Simulation summary

Calculations on the reaction HfCl4 → HfCl3* + Cl* (opening one of the surface's Si-Si bonds) on Si0.5Ge0.5(100) surface with each dimer's Si bearing OH and its Ge bearing H, on alternate sides of the dimer row (1.22 nm² periodic slab model) with rev-vdW-DF2//r²SCAN+rVV10 (remark: r2SCAN+rVV10 missed its lab check on barriers; a lower path may exist; one random arrangement of the alloy) yield an activation energy from the adsorbed state of 2.56 eV and a TS energy relative to separated reactants of 1.51 eV.
With optB88-vdW//r²SCAN+rVV10, we obtain for HfCl4 adsorbed on a full inhibitor layer of aniline (bound by aniline → aniline*; 3.3 per nm²) on amorphous HfO2 slab terminated by 6.7 F per nm² (1.19 nm² periodic slab model) (remark: not checked against measurements; one patch of a glass that a learned potential made; the slab has a lower form) a molecular E_ads, negative for exothermic adsorption of -0.69 eV.
Calculations on the reaction Hf(NMe2)4 → C8H23HfN4* + H* (by C-H scission; Hf(NMe2)4 = tetrakis(dimethylamido)hafnium) at a full inhibitor layer of benzenethiol (bound by PhSH → C6H5S* + ½ H2; 1.9 per nm²), less one molecule per cell, on bare Ru(0001) (1.57 nm² cell, gas at 10 Pa) with transition-state theory on rev-vdW-DF2//r²SCAN+rVV10 (remark: not checked against measurements; with estimated vibrations) yield an Arrhenius activation energy of the reaction from the adsorbed state at 250 °C of 0.37 eV, a log10(k/s⁻¹) from the adsorbed state at 250 °C of 9.6, a log10 of the rate constant of the reverse reaction in s⁻¹ at 250 °C of 6.7 and a log10 of the reaction probability at 250 °C of 0.0.
With transition-state theory on rev-vdW-DF2//r²SCAN+rVV10, we obtain for the reaction MoO2Cl2 → MoO2Cl* + Cl* at a full inhibitor layer of pyridine (bound by pyridine → C5H4N* + ½ H2; 4.2 per nm²) on bare Pt(111) (1.67 nm² cell, gas at 10 Pa) (remark: not checked against measurements; from a constrained structure, not a true saddle; the adsorbed precursor is ionized, so this holds only at about one per cell; the inhibitors move aside, over an unknown barrier; the top may be a constrained point on the way into the layer; with estimated vibrations) an Arrhenius activation energy of the reaction from the adsorbed state at 400 °C of 0.93 eV, a log10(k/s⁻¹) from the adsorbed state at 400 °C of 5.7 and a log₁₀ of the forward reaction rate per surface site (s⁻¹) at 400 °C, back reaction ignored of -1.5.
Calculations on Co(CO)3(NO) adsorbed on a full inhibitor layer of butanethiol (bound by BuSH → C4H9S* + ½ H2; 5.6 per nm²), less one molecule per cell, on bare TiN(100) (1.78 nm² cell) with optB88-vdW//r²SCAN+rVV10 (remark: not checked against measurements; its electronic state is in doubt; the reference layer relaxed to a lower form) yield a molecular E_ads, negative for exothermic adsorption of -0.50 eV.
With transition-state theory on optB88-vdW//r²SCAN+rVV10, we obtain for MoCl5 adsorbed on a full inhibitor layer of (dimethylamino)dimethyl(octyl)silane (bound by SiMe2(nOct)(NMe2) → SiC12H28N* + ½ H2; 2.6 per nm²) on pristine Mo(110) (A = 1.54 nm², P = 10 Pa) (remark: not checked against measurements; each molecule is taken to wait as the bound ion; the adsorbed precursor is ionized, so this holds only at about one per cell; with estimated vibrations) a log10 of the fractional coverage of physisorbed or chemisorbed intact molecules in equilibrium with the gas at 400 °C, not counting reactions of 0.0.
With transition-state theory on r²SCAN+rVV10, we obtain for the reaction O-H* + Ru(tmm)(CO)3 → O-Ru(CO)3(tmm·H)* (Ru(tmm)(CO)3 = tricarbonyl(trimethylenemethane)ruthenium) on GaN(0001) surface terminated by OH on three quarters of the top Ga and by H2O on the remaining quarter (A = 1.05 nm², P = 10 Pa) (remark: this method missed its lab check on sticking probabilities; includes a surface proton's move; other bonds change too; the polar slab has an unscreened field; the product can fall back, so it assumes a further step that takes 1 s; the slab has a lower form; with estimated vibrations) a log10(r_net / s⁻¹) per site at 150 °C, competing reactions neglected of -14.1, a log10(r_net / s⁻¹) per site at 250 °C, competing reactions neglected of -14.1, a log10(r_net / s⁻¹) per site at 350 °C, competing reactions neglected of -14.1 and a log10(r_net / s⁻¹) per site at 450 °C, competing reactions neglected of -14.1.
Calculations on the reaction C6H11* + H2O → C6H12O + H* at a full inhibitor layer of 3-hexyne (bound by hexyne + H* → C6H11*; 2.8 per nm²) on OH-covered wurtzite CoO(0001) (5.7 bridging OH/nm²) as a model for the native oxide on Co (A = 1.40 nm², P = 10 Pa) with transition-state theory on optB88-vdW//r²SCAN+rVV10 (remark: r2SCAN+rVV10 missed its lab check on layers' densities and losses; a higher saddle may lie on the way; a lower path may exist; includes a rearrangement of the surface; this method nearly closes the oxide's gap; with estimated vibrations) yield a log10(r_net / s⁻¹) per site at 150 °C, competing reactions neglected of -14.5, a log10(r_net / s⁻¹) per site at 250 °C, competing reactions neglected of -11.6, a log10(r_net / s⁻¹) per site at 350 °C, competing reactions neglected of -9.6 and a log10(r_net / s⁻¹) per site at 450 °C, competing reactions neglected of -8.1.
With rev-vdW-DF2//r²SCAN+rVV10, we obtain for the reaction [C4H9S]* + AlMe3 → Me* + [C4H9S]AlMe2* (AlMe3 = trimethylaluminium) at a full inhibitor layer of butanethiol (bound by BuSH → C4H9S* + ½ H2; 6.1 per nm²), less one molecule per cell, on pristine W(110) (1.48 nm² periodic slab model) (remark: not checked against measurements; the reference layer relaxed to a lower form) a reaction energy to the adsorbed products, relative to the separated reactants of -0.34 eV.
Calculations on the reaction O-H* + Ir(MeCp)(chd) → O-Ir(MeCp)(chd·H)* (Ir(MeCp)(chd) = (1,3-cyclohexadiene)(methylcyclopentadienyl)iridium) at a full inhibitor layer of (dimethylamino)trimethylsilane (bound by SiMe3(NMe2) + H* → SiC3H9* + C2H7N; 2.8 per nm²), less one molecule per cell, on amorphous SiO2 with 4.1 OH per nm² (1.45 nm² cell) with r²SCAN+rVV10 (remark: not checked against measurements; one patch of a glass that a learned potential made; the slab has a lower form) yield a TS energy relative to separated reactants of 1.47 eV, an activation energy from the adsorbed state of 2.18 eV, an inhibitor-induced shift in transition-state energy (inhibited minus uninhibited surface, each at its best site) of 1.54 eV and a reaction energy to the adsorbed products, relative to the separated reactants of 0.52 eV.
Calculations on methoxo(methyl)bis(methylcyclopentadienyl)hafnium adsorbed on bare NiAl(110) (0.92 nm² cell) with r²SCAN+rVV10 (remark: not checked against measurements) yield a molecular E_ads, negative for exothermic adsorption of -1.17 eV.
With transition-state theory on rev-vdW-DF2//r²SCAN+rVV10, we obtain for the reaction [C5H14NSi]* + Hf(NMe2)4 → NMe2* + [C5H14NSi]Hf(NMe2)3* (Hf(NMe2)4 = tetrakis(dimethylamido)hafnium) at a full inhibitor layer of (dimethylamino)trimethylsilane (bound by SiMe3(NMe2) → SiC5H14N* + ½ H2; 1.9 per nm²) on bare cubic TaN(100), distorted (1.54 nm² cell, gas at 10 Pa) (remark: not checked against measurements; an upper limit; from a constrained structure, not a true saddle; its electronic state is in doubt; the final products' energy is unknown; the ideal slab's distortion is peculiar to this cell; the true top may be higher; with estimated vibrations) a log10(r_net / s⁻¹) per site at 150 °C, competing reactions neglected of -32.3, a log10(r_net / s⁻¹) per site at 250 °C, competing reactions neglected of -27.8 and a log10(r_net / s⁻¹) per site at 350 °C, competing reactions neglected of -24.7.